Calculated properties

With mTASK, we obtain for AgIO3 (space group Pca21) (on the r2SCAN+rVV10 structure) a computed least direct gap of 3.61 eV. In the lab, it shows a band gap of 3.4 eV (approximate value).